First-principles data

According to AM05, a substitutional Bi impurity at the Si site (next to 5 Ge and 5 W) in WGeSi (space group Cm, No. 8) (1 out of 12) has an average DOS within approximately ±0.4 eV of the Fermi level of 0.215 states/eV per atom.